First-principles data

crystal, symmetry, method, remark, formation energy referenced to the Immm phases of VSn3O8 and Nb3VO8 [meV atom⁻¹]
Nb2VSnO8, Imm2, DFT (PBEsol), doubtful: the cell and its end members may not have kept one structure, 11.45